Computed values

## MgHfCoGa [F-43m]
SevenNet-l3i5 (machine-learned potential) results
softest optical mode frequency at q = 0 (negative if unstable): 41.90 cm-1

## VW3 [#65]
SevenNet-l3i5 (machine-learned potential) results
softest optical mode frequency at q = 0 (negative if unstable): 63.41 cm-1

## MnRe3Ga4Si4 [I4mm], -1.5% uniaxial strain along [110]
PET-MAD-S 1.6 (machine-learned potential) results
softest optical mode frequency at q = 0 (negative if unstable): 104.5 cm-1

## SnTi2 [#194], +3% (0001) biaxial strain
HSE12 results
softest optical mode frequency at q = 0 (negative if unstable): -129.4 cm-1

## InMo3 [#223]
DFT-HSE06 results
softest optical mode frequency at q = 0 (negative if unstable): 97.36 cm-1

## SnGa2Te [#122]
DFT-PBEsol results
softest optical mode frequency at q = 0 (negative if unstable): 44.48 cm-1

## InAl3Se4 [P63mc]
r²SCAN+D3(BJ) results
softest optical mode frequency at q = 0 (negative if unstable): 12.20 cm-1

## CoAs2O6 [#162]
PET-OMat-S (machine-learned potential) results
remark: not the ground state
softest optical mode frequency at q = 0 (negative if unstable): 172.7 cm-1

## Pt2Nb [#71]
optB88-vdW results
softest optical mode frequency at q = 0 (negative if unstable): 99.66 cm-1

## VTiCN [R3m], at 7.5 GPa
DFT-HSE06 results
softest optical mode frequency at q = 0 (negative if unstable): 208.1 cm-1

## TiS2 [Pa-3]
MACE-MPA-0 (machine-learned potential) results
softest optical mode frequency at q = 0 (negative if unstable): -99.60 cm-1

## SnPb3S4 [#166], under 6 GPa pressure
DFT (LDA) results
softest optical mode frequency at q = 0 (negative if unstable): 51.45 cm-1

## Zn2SrK2S4 [#12]
DFT-HSE06 results
softest optical mode frequency at q = 0 (negative if unstable): 55.02 cm-1

## VHf3P4 [#156]
SevenNet-l3i5 (machine-learned potential) results
softest optical mode frequency at q = 0 (negative if unstable): 72.38 cm-1

## RuWVC [#187]
DFT-PBEsol results
softest optical mode frequency at q = 0 (negative if unstable): 56.26 cm-1
basal-plane resistivity due to electron-phonon scattering at 300 K: 29.44 μΩ·cm
c-axis resistivity due to electron-phonon scattering at 300 K: 34.99 μΩ·cm
λ_ep: 0.648
electron MFP at 300 K: 3.374 nm

## ordered Hg0.5Cd0.5S [#8]
PET-OMat-S (machine-learned potential) results
softest optical mode frequency at q = 0 (negative if unstable): 26.07 cm-1